Calculated properties

Calculations on one H2 molecule in LaAlO3 (amorphous) (at one cell's bottleneck, in a ring of 2 Al, 2 La and 4 O atoms, centred 1.13 Å from the nearest atom of the undisturbed glass, closest contact H to O 1.87 Å) with r²SCAN on r²SCAN+rVV10 geometries (remark: not checked against measurements; a learned potential made the glass; bonds of the glass change; for the intact gas, which may also react with the glass; a lower site may be missing) yield an energy barrier for diffusion along the easiest path through the glass (highest point minus lowest-energy site) of 1.23 eV.
Calculations on diffusion of the pair of substitutional Mg and a vacancy on Al sites along the Σ3 (112)[1-10] symmetric tilt grain boundary in L12 Al3Sc with r²SCAN (remark: not checked against measurements) yield an activation energy for migration along [1-10] of 1.40 eV, an activation energy for migration along [11-1] of 1.40 eV, a lowest-direction migration energy relative to bulk of 0.31 eV and a migration barrier in the easiest direction minus the bulk's, plus the segregation energy of -0.29 eV.
With r²SCAN on HSE06 geometries, we obtain for substitutional Hg on the Ga site in gallium nitride (charge +1, spin 1, about Cs symmetry, nucleus: N with 3 Ga at 1.91 to 1.95 Å and 1 Hg at 2.12 Å, 3.57 Å from the atom with the most spin, mean of 2 alike) a quadrupolar coupling constant CQ for nitrogen-14 of 1.12 MHz and a local spin population from Voronoi analysis of 0.143 electrons.
Calculations on MoO(CH2CHCH2)* dissociation to Mo(CH2CHCH2)* + O* at the (111) surface of molybdenum with harmonic transition-state theory on RPBE//rev-vdW-DF2 yield a base-10 logarithm of the forward reaction rate constant in s⁻¹ at 200 °C of 7.8, a base-10 logarithm of the forward reaction rate constant in s⁻¹ at 300 °C of 8.8, a base-10 logarithm of the forward reaction rate constant in s⁻¹ at 400 °C of 9.6 and a log10 kb (s⁻¹ per site, unit coverages) at 300 °C of 9.0.
Calculations on an extra Co atom in amorphous AlN (charge +3, Fermi level at mid-gap, mean over cells' lowest sites) with r²SCAN+rVV10 on r²SCAN geometries (remark: not checked against measurements; a learned potential made the glass; an electronic state is unsure; charge or spin leaves the guest in some cells) yield a solution energy relative to bulk Co of 4.04 eV and an incorporation energy relative to an isolated Co atom of -0.85 eV.
Calculations on a freestanding 0.77-nm-diameter nanowire oriented along the [010] direction of orthorhombic AlCu3 in Pmmn (stoichiometry Al5Cu15, 20 atoms per cell along the wire, b longer than a, T = 300 K, current ∥ wire axis) with RPBE on rescaled r²SCAN geometries (remark: not checked against measurements) yield a ballistic conductance for a Fermi level shift of -0.2 eV of 5.39 G₀, a ballistic conductance for a Fermi level shift of -0.1 eV of 5.08 G₀, a ballistic conductance for a Fermi level shift of +0.1 eV of 5.75 G₀ and a ballistic conductance for a Fermi level shift of +0.2 eV of 5.59 G₀.
Calculations on solid Ho(C12H19N2)3 (C12H19N2 has SMILES CC(C)N=C(C#CC1CC1)[N-]C(C)C) (molecular crystal, P-1, Z = 2 (primitive cell), ordered model of the disordered structure) with PBE0-D4//rev-vdW-DF2 (remark: the same calculation in rev-vdW-DF2 missed its lab check on differences between like compounds) yield a static energy of sublimation ΔE_sub, phonons and molecular vibrations excluded of 164.9 kJ mol⁻¹, an approximate solid-to-gas enthalpy change at 298 K (static energy change − 2RT) of 159.9 kJ mol⁻¹ and a ΔE_disp (D4 part of the static sublimation energy) of 204.9 kJ mol⁻¹.
With HSE06-D3(BJ)//r²SCAN+rVV10, we obtain for the etch step (*Si)GeH3 + H(g) → *Si• + GeH4(g) (H• breaking the last Ge-Si back bond, from the Ge side; once the site has reacted with 2 H2) on Si0.5Ge0.5(100)(2×1) with two H per dimer (one on each atom) (pre-reaction Ge–H 1.53/1.53/1.54 Å, Ge–Si 2.40 Å at the reacting Ge, 2.40 Å bond cleaved, 1.22 nm² in-plane cell) (remark: not checked against measurements; may include the relief of strain in an etched pit; one random arrangement of the alloy) an overall reaction energy (isolated reactants to isolated products) of -1.14 eV, an E(adsorbed products) − E(separated reactants) of -1.51 eV and an E_des of the gaseous product of 0.37 eV.
With PBEsol on HSE06 geometries, we obtain for interstitial Ir in gallium arsenide (charge +2, spin 1/2, about Cs symmetry, nucleus: As with 4 Ga at 2.45 to 2.46 Å, 6.19 Å from the atom with the most spin, mean of 2 alike) a quadrupole coupling constant e²qQ/h of ⁷⁵As of 8.55 MHz and a local spin population from Voronoi analysis of 0.020 electrons.
With LAK on r²SCAN geometries, we obtain for a Zn atom (bonded to 4 O at 1.95 to 2.11 Å) in a-InZnO (In:Zn = 1:5) (defect-free, melt-quenched sample 6) (remark: such values missed their lab check; a learned potential made the glass) a ⁶⁷Zn NQCC (C_Q) of 36.6 MHz.
With HSE06 on r²SCAN geometries, we obtain for a Ga atom (bonded to 4 O; 2.40 Å from the defect) at an O vacancy holding two H (charge 0; as two H on metals; the missing O was bonded to 1 In, 1 Ga and 1 Zn; nearest metals Ga at 1.7 Å, Zn at 2.1 Å, In at 2.3 Å, Ga at 3.3 Å and Ga at 3.7 Å) in amorphous In-Ga-Zn oxide (In:Ga:Zn = 1:4:1) (remark: such values missed their lab check; a learned potential made the glass) a ⁷¹Ga QCC (C_Q) of 12.1 MHz.
With r²SCAN, we obtain for the Al-for-Si substitution at the coincidence interface of O-terminated α-quartz SiO2(0001) on tetragonal MoSi2(110) (substituting at the most open Si lattice site, areal density one solute per 1.59 nm², 9:7 cell matching, rotation angle 19°, SiO2 in-plane strains of 4.4% and 4%) (remark: not checked against measurements; an idealized interface, with no sites tried inside the SiO2; the partner has distorted) a segregation energy from substitutional solution in the MoSi2 bulk (negative when the solute is bound) of 0.14 eV.
With r²SCAN+rVV10, we obtain for Sc single atom on a free-standing 1H-MoSe2 monolayer with a single O-for-Se substitution in the top Se layer (at the transition state for crossing the sheet) a closest Sc–Mo distance of 2.63 Å and a sheet distortion energy (E_dist) of 6.73 eV.
Calculations on EtOH adsorbed on α-cristobalite SiO2(101) with 4.9 OCH3 per nm² (coverage 0.61 per nm², intact) with r²SCAN+rVV10 (remark: not checked against measurements; distant slab atoms move, so it may depend on the cell's size) yield an electronic adsorption energy ΔE_ads, exothermic negative of -0.54 eV.
Calculations on gaseous SF6 (name: sulfur hexafluoride) with G0W0@ωB97X-D3(BJ)//ωB97X-D3(BJ) yield a vertical ionization energy from occupied level 1 (counted from the HOMO, degenerate levels as one) of 15.9 eV, a vertical ionization energy from occupied level 2 (counted from the HOMO, degenerate levels as one) of 17.1 eV, a vertical ionization energy from occupied level 3 (counted from the HOMO, degenerate levels as one) of 18.4 eV and a vertical ionization energy from occupied level 4 (counted from the HOMO, degenerate levels as one) of 19.8 eV.
With r²SCAN, we obtain for an O atom (neighbours Ga at 1.87 Å (which has 4 O), In at 2.15 Å (4 O), In at 2.21 Å (6 O), In at 2.54 Å (6 O); 3.45 Å from the defect) at an O vacancy holding one H (charge 0; as H on metal; the missing O was bonded to 1 In, 1 Ga and 2 Zn; nearest metals Ga at 1.8 Å, Zn at 1.9 Å, Zn at 2.2 Å, In at 2.4 Å and Zn at 3.4 Å) in a-InGaZnO4 (cooling rate 270 K/ps) (remark: a learned potential made the glass; it may ionize in a larger cell; this form is never the stable one in HSE06) a s-like net spin within the atom's PAW radius of 0.007 electrons and a p component of the local spin magnetization in the PAW sphere of 0.040 electrons.